ωB97X-D3(BJ) gives the gas-phase abstraction Sc(Me-amd)Cp2 + H → Sc(CH3NC(CH2)NCH3)Cp2 + H2 (Me-amd: N,N'-dimethylacetamidinate) an activation entropy at 298 K and 1 bar (from separated reactants, doublet path) of -104.7 J/(mol K) and a zero-point contribution to the activation enthalpy (from separated reactants, doublet path) of -5.5 kJ/mol.